With HSE, we obtain for an O vacancy with added 2 F near the interface of amorphous SiO2 on amorphous InGaZnO4 (2.2 Å into the amorphous InGaZnO4 from interface 1) (remark: one site in one model; shallow levels aren't counted) an equilibrium charge state over the entire bandgap of amorphous InGaZnO4 of 0.00 e.
With r²SCAN, we obtain for the (0001) surface of ZrB2 [P6/mmm] (AlB2-type structure, 17.8 Å slab, relaxed in the 1×1 cell, cut between atomic planes 1.78 Å apart, with Zr outermost on one side and B on the other, on the side cut with B outermost, for the Zr atom 1.64 Å below the outermost atom) (remark: r2SCAN probably overstates the clean faces' magnetism) an out-of-plane displacement Δz from the bulk site (positive outward) of 0.03 Å, an in-plane shift Δr_∥ from the bulk lattice site of 0.00 Å, a Bader effective charge Q of 1.68 e, a d_min(Zr-B) of 2.46 Å and an atomic magnetic moment of 0.03 μ_B.
With LDA, we obtain for perovskite BaTiO3 with 1 Y for Ti and 1 F for O in 8 formula units (lowest arrangement found, stress-free, space group P1, pseudocubic axes a ≤ b ≤ c, single domain at 0 K and fixed strain) (remark: the same calculation in r2SCAN+rVV10 missed its lab check; the field probably drives it into or near another form; the cell is polar, so this may be a frozen ferroelectric's response) an ε_r along a between E = −1 and +1 MV/cm of 92.8, a polarization change ΔP along a under 1 MV/cm applied in the dielectrically stiffer sense of 3.52 μC cm⁻², an a-axis stored energy density U at 1 MV/cm for the stiffer polarity of 1.68 J/cm³, a polarization change ΔP along a under 1 MV/cm applied in the dielectrically softer sense of 12.73 μC cm⁻² and a W_st (1 MV/cm, E ∥ a, softer sense) of 6.78 J/cm³.
Calculations on 1/2[1-11](110) slip in NiAl [Pm-3m, No. 221] with LDA on r2SCAN geometries (remark: not checked against measurements) yield an unstable SFE with both in-plane and out-of-plane relaxation of 782 mJ/m².
Calculations on an O atom (bonded to 3 In and 1 Zn at 2.00 to 2.32 Å) in amorphous multicomponent oxide with In, Ga and Zn cations in a mole ratio of 2:1:1 (no defects, quench #6) with r²SCAN (remark: such values missed their lab check; a learned potential made the glass) yield a NQCC C_Q for ¹⁷O of -3.07 MHz and a η (EFG) of 0.36.
Calculations on LuRh3C [Pm-3m, No. 221] (structure optimized with r2SCAN) with r2SCAN + SOC + Boltzmann transport with a constant mean free path (remark: the same calculation in r2SCAN missed its lab check; the mean Hall coefficient's sign depends on the scattering that is assumed) yield an ordinary Hall effect (OHE) coefficient at 295 K (weak field, negative for electrons) of -14.5 ×10⁻¹⁰ m³/C.
With r²SCAN, we obtain for an In atom (bonded to 6 O; 3.95 Å from the defect) at interstitial H (charge -1; as H on metal; nearest metals Zn at 1.7 Å, In at 2.1 Å, Ga at 2.2 Å, In at 3.2 Å and In at 3.7 Å) in amorphous In-Ga-Zn oxide (In:Ga:Zn = 4:1:1) (remark: not checked against measurements; a learned potential made the glass; usually not the lowest form at this charge; includes a lasting rearrangement of the glass; without the cell's charged background, about 0.2 eV higher per unit of positive charge; with the core hole its sign may differ) an initial-state In 1s core-level binding energy shift relative to the In average in the defect-free film of -0.17 eV and a defect-induced initial-state shift in the In 1s binding energy of the same atom of 0.02 eV.
With PBEsol on HSE06 geometries, we obtain for a H–vacancy defect pair (H_i–V_N) in sinoite (Si2N2O) (charge +1, spin 1/2, about C1 symmetry, nucleus: H with 1 Si at 1.55 Å, part of the defect, 2.35 Å from the atom with the most spin) (remark: this charge is never the stable one) an isotropic ¹H HFCC a_iso of 108 MHz, an axial component b of the ¹H hyperfine tensor (with A∥ = a + 2b) of 19.4 MHz and an integrated spin magnetization in the atom's Voronoi volume of 0.203 electrons.